According to r2SCAN+rVV10, the etch step (*N)3Si(NH2) + HF(g) + NH3(g) → (*N)2SiF(NH2) + *NH + NH3(g) (HF breaking the Si-N back bond, with NH3 as the proton's relay) on a-Si3N4 surface at coverages of 4.3 nm⁻² for NH2 and 4.3 nm⁻² for NH (at the Si that starts bonded to N at 1.73, N at 1.73, N at 1.79 and N at 1.79 Å, whose 1.79 Å bond breaks, 1.16 nm² cell) (remark: not checked against measurements; its edge-sharing tetrahedra may be unusually reactive; one patch of a glass that a learned potential made; one site of one small amorphous model; other bonds change too; the product has a lower form; the surface is metastable, as it has a lower form) has a reaction energy (from the separated reactants to the separated products) of -0.52 eV and a reaction energy (from the separated reactants to the adsorbed products, before desorption) of -0.87 eV.

At the PBE0-D3(BJ)/SMD//B3LYP-D4 level, the cleavage by aqueous HF of the P–O bond in the PSG cluster model PO(OH)2-OSi(OH)3 (3 further explicit waters, etchant at 1 mol/L, associative path) (remark: this method missed its lab check) shows a Gibbs energy of the reactant complex relative to the separated reactants (25 °C) of -22.6 kJ/mol.

At the PBEsol on HSE06 geometries level, a Si vacancy (charge +1; spin moment 1 μB; 2.1 Å into the Si from the interface; nearest its centre are Si at 1.3 Å, Si at 2.0 Å and O at 2.2 Å) in a stack of SiO2/Si(001) under 1.5% biaxial compressive strain (remark: atoms' shifts narrowly missed their lab check; one small model of the interface) shows an initial-state Si 2p binding-energy shift caused by the defect (one atom 1.3 Å from the defect's centre) of 1.20 eV, an initial-state Si 2p binding-energy shift caused by the defect (one atom 2.0 Å from the defect's centre) of 0.54 eV, an initial-state O 1s binding-energy shift caused by the defect (one atom 2.2 Å from the defect's centre) of 0.52 eV, an initial-state Si 2p binding-energy shift caused by the defect (mean over 2 atoms 2.5 Å from the defect's centre) of 0.05 eV, an initial-state O 1s binding-energy shift caused by the defect (one atom 2.9 Å from the defect's centre) of 0.43 eV and an initial-state Si 2p binding-energy shift caused by the defect (one atom 3.3 Å from the defect's centre) of 0.51 eV.

At the r2SCAN level, Si on the Al site at the metastable θ-CuAl2(001) (Al-terminated)‖WC-type TaN(0001) (N-terminated) coincidence interface (substituting on the most compressed Al site, one solute atom per 1.08 nm², matched at 3:15 surface cells, rotated by 15°, TaN strained by 0.1% and -3.7%) (remark: not checked against measurements; an idealized interface, with no sites tried inside the TaN; the clean interface may be only metastable; a lower structure may exist) shows a segregation energy from a substitutional site in bulk CuAl2 (negative if bound) of 1.04 eV.

According to HSE06, Y-site Ca (Ca_Y) in bixbyite yttrium oxide (charge 0, spin 1/2, on the Y site with 6 O at a mean 2.28 Å, about C1 symmetry, nucleus: Y with 6 O at 2.22 to 2.31 Å, 2.3 Å from the atom with the most spin) (remark: a lower, rearranged state exists; the isotropic part lacks core polarization) has an isotropic ⁸⁹Y hyperfine coupling a of 7.51 MHz and an axial ⁸⁹Y hyperfine coupling b (A∥ = a + 2b) of -0.28 MHz.

At the DD-r2SCAN level, Si-site Au (Au_Si) in 3C-silicon carbide (net spin 1 μB at charge +2 and 2 μB at charge +1) (remark: such values missed their lab check) shows a relaxation energy (charge +2, from the geometry of charge +1) of 0.20 eV, a Huang Rhys factor (charge +2, from the geometry of charge +1) of 3.2, an effective phonon energy (charge +2, along the +2/+1 configuration coordinate) of 49 meV, a relaxation energy (charge +1, from the geometry of charge +2) of 0.22 eV, a Huang Rhys factor (charge +1, from the geometry of charge +2) of 3.3 and an effective phonon energy (charge +1, along the +2/+1 configuration coordinate) of 52 meV.

At the HSE06 level, a pair made of O-site N and La-site Ca (N_O–Ca_La) in rhombohedral lanthanum aluminate (in its lowest form at each charge) (remark: rough, as the host's stress is far from linear; not checked against measurements) shows a relaxation volume (charge +2, Fermi level at the valence band top) of 7.0 Å³, a relaxation volume (charge +2, Fermi level at the conduction band bottom) of 4.1 Å³, a slope of the formation energy with tensile biaxial strain in the (001) plane (charge +2, Fermi level at the valence band top) of -169 meV/%, a slope of the formation energy with tensile strain under uniaxial stress along [100] (charge +2, Fermi level at the valence band top, minimum over orientations) of -154 meV/% and a slope of the formation energy with tensile strain under uniaxial stress along [100] (charge +2, Fermi level at the valence band top, maximum over orientations) of 64 meV/%.

At the PBEsol ΔSCF on r2SCAN+rVV10 geometries level, a surface F atom (bonded to 2 Hf; 1.6 Å below the adsorbate-free surface's top heavy atom) beside intact adsorbed WF6 on F-terminated amorphous HfO2 (6.7 F nm⁻²) (coverage 0.84 per nm²) (remark: its lab check passed, but had no case like this; one small patch, and a learned potential made the glass; the surface is metastable, as it has a lower form; a bond of the surface opens) shows a core-level F 1s binding energy (from the vacuum level of the adsorbate-free surface, calibrated to one measured line) of 690.95 eV.

According to r2SCAN, a pair made of Si-site P and O-site N (P_Si–N_O) in zircon-type hafnium silicate (in its lowest form at each charge) (remark: not checked against measurements) has a lowest principal value of the elastic dipole (positive if it expands the crystal) (charge -2, Fermi level at the valence band top) of 8.7 eV, a middle principal value of the elastic dipole (positive if it expands the crystal) (charge -2, Fermi level at the valence band top) of 9.5 eV and a highest principal value of the elastic dipole (positive if it expands the crystal) (charge -2, Fermi level at the valence band top) of 22.2 eV.

At the r2SCAN level, the S-F pair (S on the Ru site, F displaced off-centre within a vacant Ru site) in hexagonal ruthenium (Ru) [#194] (96-site supercell) (remark: the two sharing one site, which wasn't tried, may be lower) shows a F-S distance (in the most stable configuration found) of 2.58 Å.

At the r2SCAN with HSE06 band edges level, Zr-site Cd (Cd_Zr) in tetragonal zirconium silicate (ZrSiO4) [#141] (with the pure elements as reservoirs) (remark: not checked against measurements) shows a formation energy with Fermi level in mid gap of 8.39 eV and a most stable charge with Fermi level in mid gap of -2 e.

According to optB86b-vdW on r2SCAN geometries, vacancy-mediated migration of La in cubic AlIr [#221] (on Ir's site, paired with a vacancy of Ir) (remark: the same calculation in r2SCAN missed its lab check; may not be converged with the cell's size; an upper bound) has an activation energy of diffusion at a fixed vacancy concentration of 2.86 eV.

At the G0W0@ωB97X-D3(BJ)//ωB97X-D3(BJ) level, gaseous Ni(PMe3) (name: (trimethylphosphine)nickel) (remark: not checked against measurements; a ground state's spin is unsure) shows a binding energy of occupied level 1 (counted from the highest, with levels of like energy grouped) of 5.5 eV, a binding energy of occupied level 2 (counted from the highest, with levels of like energy grouped) of 5.6 eV, a binding energy of occupied level 3 (counted from the highest, with levels of like energy grouped) of 6.0 eV, a binding energy of occupied level 4 (counted from the highest, with levels of like energy grouped) of 10.0 eV, a binding energy of occupied level 5 (counted from the highest, with levels of like energy grouped) of 11.8 eV and a binding energy of occupied level 6 (counted from the highest, with levels of like energy grouped) of 13.7 eV.

According to PBE0-D3(BJ)//ωB97X-D3(BJ), the reactant complex of the gas-phase abstraction Ru(cymene)(chd) + OH → Ru(cyclo[C(CH(CH2)(CH3))CHCHC(CH3)CHCH])(chd) + H2O (doublet; chd: 1,3-cyclohexadiene, cymene: p-cymene) (remark: not checked against measurements) has an enthalpy at 298 K relative to the separated reactants of -122.0 kJ/mol.

According to r2SCAN, a Ga atom (bonded to 4 O; 3.06 Å from the defect) at an O vacancy with one H 3.4 Å away (charge -1; as H on metal; the missing O was bonded to 2 Ga and 2 Zn; the metals nearest to the vacant site are Zn at 1.3 Å, Zn at 1.6 Å, Ga at 2.3 Å, In at 2.8 Å and Ga at 3.2 Å) in amorphous InGaZnO4 generated with a cooling rate of 3 K/ps (remark: such values missed their lab check; a learned potential made the glass; it may ionize in a larger cell; metals trap two of the electrons, and in HSE06 such forms are almost never as stable as charge +1; the sign means little, as η is near 1) has a quadrupole coupling C_Q of ⁷¹Ga of -6.4 MHz and a field-gradient asymmetry η of 1.

At the r2SCAN+rVV10 level, a 2-atom Sb cluster on Ir(111) (lowest form found, unreacted with the surface) (remark: this method missed its lab check) shows a binding energy per atom against isolated adatoms (positive if bound) of -0.04 eV, an energy to detach one atom as an isolated adatom of -0.08 eV and a binding energy per atom against free atoms (positive if bound) of 4.77 eV.

At the TASK on r2SCAN+rVV10 geometries level, a ferroelectric Pca2_1 Hf0.5Zr0.5O2(001) film sandwiched between O-terminated RuO2(100) electrodes under short-circuit conditions (8 cation planes thick, ordered alloy, rutile RuO2 strained to fit the film, abrupt single-domain model, polarization counted from cubic fluorite, with 1/2 O removed and 1/2 F added for each outermost cation at its top interface, at the top electrode) (remark: the same calculation in r2SCAN+rVV10 missed its lab check; an electrode reconstructed; sensitive to spin; includes any change in the interface's bonding) shows a change in the electron barrier on polarization switching (pointing away from the electrode minus toward it) of 1.07 eV.

At the r2SCAN+rVV10 on rev-vdW-DF2 geometries level, an ordered monolayer of the phosphonic acid C8H19O3P (R-PO(OH)2 → RPO3H* + H*, R = octyl, H* on a surface anion) on bare tetragonal SrTiO3(001), SrO-ended (remark: this kind of calculation missed its lab check; at one density or more, protons moved, so the layer isn't quite the equation's product; at one density or more, includes a rearrangement of the surface) shows a packing density with the lowest energy per molecule (out of 2.2, 3.3 and 4.95) of 2.20 molecules/nm².

At the r2SCAN+rVV10 level, a superlattice of alternating (001) layers of anatase TiO2 and HfO2 (2 and 1 cation planes in turn, stress-free, space group C2/c) (remark: not checked against measurements) shows an effective coordination number of Hf of 5.8, a largest displacement of Hf from its ideal site of 0.01 Å and a largest displacement of O from its ideal site of 0.15 Å.

At the PBEsol ΔSCF on r2SCAN+rVV10 geometries level, an O atom (bonded to C, and to Pt of the surface) of intact adsorbed acetic acid on adsorbate-free Pt(111) (coverage 0.94 per nm²) (remark: not checked against measurements) shows a core-level O 1s binding-energy shift (relative to O bonded to C in gaseous AcOH, after adding the adsorbate-free surface's work function) of -0.57 eV.

According to r2SCAN, Na on Zn's site next to S on O's site in wurtzite ZnO [P63mc] (charge +1, C1 symmetry, local vibrational mode: the highest of 3 found about its light atoms, mainly a stretch of O-S) (remark: its lab check passed, but had no case like this) has a harmonic wavenumber of 644 cm-1, a harmonic wavenumber (³⁴S in place of ³²S at the defect's S) of 639 cm-1 and a harmonic wavenumber (¹⁸O in place of ¹⁶O at an O 1.72 Å from the defect's S) of 622 cm-1.

According to r2SCAN, an O atom (bonded to 3 Ga; 2.67 Å from the defect) (the lower in coupling of 2 such) at an O vacancy holding two H (charge +2; as one H on metal and a hydroxyl; the missing O was bonded to 3 Ga; nearest metals Ga at 1.8 Å, Ga at 1.8 Å, Ga at 2.5 Å, Ga at 3.3 Å and Ga at 3.4 Å) in amorphous gallium zinc oxide with an atomic Ga:Zn ratio of 5:1 (remark: such values missed their lab check; a learned potential made the glass; the sign means little, as η is near 1) has a quadrupole coupling C_Q of ¹⁷O of -3.49 MHz and a field-gradient asymmetry η of 0.90.

According to HSE06 ΔSCF on r2SCAN geometries, a pair made of Ti-site Y and Ti-site Al (Y_Ti–Al_Ti) in anatase (titanium dioxide) (charge -2, atom: O with 1 Ti at 1.82 Å, 1 Al at 1.85 Å and 1 Y at 2.10 Å, 1.9 Å from the defect) (remark: such values missed their lab check) has a core-level O 1s binding-energy shift (relative to the perfect crystal) of -0.38 eV.

At the DD-r2SCAN level, a pair made of a vacancy on the O sublattice and Sc-site Al (V_O–Al_Sc) in C-type scandium oxide (in its lowest form at each charge) (remark: the supercell may bias an open shell's anisotropy; not checked against measurements) shows a lowest principal value of the elastic dipole (positive if it expands the crystal) (charge +1, Fermi level at the valence band top) of -11.7 eV, a middle principal value of the elastic dipole (positive if it expands the crystal) (charge +1, Fermi level at the valence band top) of -8.5 eV and a highest principal value of the elastic dipole (positive if it expands the crystal) (charge +1, Fermi level at the valence band top) of -5.8 eV.

According to binary-encounter-Bethe (BEB) theory on G0W0 levels//ωB97X-D3(BJ), gaseous SiMe(OH)3 (name: trihydroxy(methyl)silane) (remark: not checked against measurements) has a total electron-impact ionization cross section at 100 eV of 11.6 Å², a total electron-impact ionization cross section at 200 eV of 9.62 Å², a total electron-impact ionization cross section at 500 eV of 5.85 Å² and a total electron-impact ionization cross section at 1000 eV of 3.60 Å².

At the ωB97X-D3(BJ) level, gaseous ScCp2H⁺ (doublet, rearranged, cation of: bis(cyclopentadienyl)hydridoscandium) shows a shortest Sc-C distance of 2.331 Å and a shortest Sc-H distance of 2.299 Å.

At the r2SCAN level, Zn in an interstitial position (Zn_i) in cubic zirconium carbide (ZrC) [#225] shows a Bader charge of Zn of 0.42 e, a magnetic moment of Zn of 0 μB, a relaxation volume of 17.3 Å³, a shortest Zn-C distance of 2.05 Å and a shortest Zn-Zr distance of 2.35 Å.

According to r2SCAN on HSE06 geometries, Zr-site Ru (Ru_Zr) in monoclinic zirconia [#14] (charge +2, spin 1, about C1 symmetry, nucleus: O with 1 Ru at 1.90 Å and 2 Zr at 2.21 to 2.22 Å, 1.9 Å from the atom with the most spin) (remark: the ground state is unsure; in a test radical the isotropic part was over 25% off the all-electron value) has an isotropic ¹⁷O hyperfine coupling a of -13.4 MHz and an axial ¹⁷O hyperfine coupling b (A∥ = a + 2b) of -12.6 MHz.

At the rev-vdW-DF2 level, Hf(MeCp)2Me(OMe) adsorbed on bare W(110) (coverage 0.67 per nm², intact) (remark: the same calculation in r2SCAN+rVV10 missed its lab check; partly dissociated, with a bond stretched by over 18%) shows an adsorption energy (negative if bound) of -3.44 eV.

According to r2SCAN, a Ga atom (neighbours O at 1.80, 1.82, 1.85 and 1.92 Å; nearest metal Ga at 2.93 Å; 2.25 Å from the defect) at an O vacancy with one H 2.1 Å away (charge 0; as H on metal; the missing O was bonded to 3 Ga; the metals nearest to the vacant site are Ga at 1.1 Å, Ga at 1.8 Å, Ga at 3.0 Å, Ga at 3.5 Å and Ga at 3.7 Å) in Ga2O3 in the amorphous phase (remark: a learned potential made the glass; this form is never the stable one in HSE06) has a net s spin on the atom (in its PAW sphere) of -0.001 electrons, a net p spin on the atom (in its PAW sphere) of -0.001 electrons and a net d spin on the atom (in its PAW sphere) of 0.003 electrons.

According to r2SCAN, a Ga atom (bonded to 5 O; 3.26 Å from the defect) at interstitial H (charge -1; as a hydroxyl; nearest metals Ga at 2.5 Å, Ga at 2.6 Å, Ga at 2.6 Å, In at 2.8 Å and In at 2.8 Å) in amorphous In-Ga-Zn oxide (In:Ga:Zn = 3:2:1) (remark: such values missed their lab check; a learned potential made the glass; it may ionize in a larger cell; metals trap two of the electrons, and in HSE06 such forms are almost never as stable as charge +1; includes a lasting rearrangement of the glass) has a quadrupole coupling C_Q of ⁷¹Ga of -23.4 MHz and a field-gradient asymmetry η of 0.73.

According to harmonic transition-state theory on optB88-vdW//rev-vdW-DF2, the reaction HfH(NH2)CpCl2* → HfH(NH2)Cl2* + (Cp)* on Hf/N-terminated HfN(100) (remark: the same calculation in rev-vdW-DF2 missed its lab check on barriers) has a log10 of the forward rate constant in s⁻¹ (200 °C) of 5.0, a log10 of the forward rate constant in s⁻¹ (300 °C) of 6.3, a log10 of the forward rate constant in s⁻¹ (400 °C) of 7.3 and a log10 of the backward rate constant in s⁻¹ (300 °C, per site at unit coverages) of 2.2.